With DFT-r2SCAN, we obtain for RbTl2ClBr2 [Cm] (remark: doubtful) a hole eff. mass (directional harmonic avg.) of 0.903 mₑ.

With DFT-r2SCAN, we obtain for MgAg$_{2}$AsS$_{4}$ [#82] a unit-cell parameter a of 5.818 Å and a unit-cell parameter c of 10.93 Å.

Calculations on NbV$_{3}$O$_{10}$ [#1] with DFT-HSE06 (remark: doubtful: it relaxed to a cell whose proportions differ from the given one's by over 8%) yield an enthalpy of mixing ΔH$_{mix}$ from the C2/m end members Nb$_{2}$O$_{5}$ and V$_{2}$O$_{5}$ of 29.57 meV atom⁻¹.

Calculations on neutral Sc on the Ag site in ScPtAg [#129] (24-atom supercell) with DFT-r2SCAN yield an average displacement of first-nearest-neighbor atoms away from the defect site of 0.017 Å and a largest displacement of a host atom of 0.251 Å.

With r2SCAN+SOC, we obtain for Hf substituting for La (site 2 of 5) in MgLa12In3 [P4/mmm] (8.33% Hf) a N(E) within ~0.4 eV of E$_{F}$ of 1.223 states/eV per atom.

Calculations on SrO$_{3}$ [#41] with mBEEF yield an electron effective mass of 1.23 mₑ.

With DFT (LDA), we obtain for HfRuPtSi2 [I-4m2] (remark: doubtful: it includes the strain energy of another functional's geometry) a ΔH$_{f}$ of -0.82 eV/atom.

With DFT-HSE06, we obtain for a neutral Ba vacancy (3-fold site) in Ba2ZnAsSb [P21/m] (30-atom cell) a computed widest band gap in the vicinity of the Fermi level of 0.910 eV and a computed ε(lowest unoccupied) − ε(highest occupied) of 0.000 eV.

Calculations on a Pt substitutional on Nb in lithium niobite (LiNbO$_{2}$) (1 out of 8) with r2SCAN+D3(BJ)-ATM yield a total magnetic moment per cell of 1 Bohr magnetons and a maximum site-projected spin moment of 0.107 Bohr magnetons.

Calculations on a Mo substitutional on Pt in PtTe [#166] (1 out of 14) with MACE-MPA-0 (machine-learned potential) (remark: doubtful: it includes the strain energy of another functional's geometry) yield an energy of substitution of 1.22 eV.

Calculations on a neutral Al monovacancy (11-fold site) in HfCoAl$_{5}$ [#123] (relative to the pure elements, supercell of 28 atoms) with DFT-r2SCAN yield an E$_{f}$ of 2.06 eV.

Calculations on Ti$_{2}$MoCu [#225] with DFT (LDA) yield a N(E) within ~0.2 eV of E$_{F}$ of 0.808 states/eV per atom and a mean Fermi velocity ⟨v$_{F}$⟩ of 3.454 10⁵ m/s.

With DFT-r2SCAN, we obtain for KNiIrCl$_{6}$ [#149] a unit-cell parameter a of 6.162 Å and a unit-cell parameter c of 7.048 Å.

With DFT-r2SCAN, we obtain for a Cl substitutional on N (next to 6 Hf) in Hf$_{3}$ZrCN$_{2}$ [#160] (1 out of 8) a N(E) within ~0.4 eV of E$_{F}$ of 0.398 states/eV per atom.

Calculations on a (100) slab of CsAuS [#63] (10.4 Å thick layer) with DFT-r2SCAN yield a surface formation energy of 0.19 J/m2.

With BEEF-vdW, we obtain for In substituting for Ge (site 2 of 2) in Sn2Ge4Te7 [R-3m] (1 in 16) a N(E) within ~0.4 eV of E$_{F}$ of 0.432 states/eV per atom.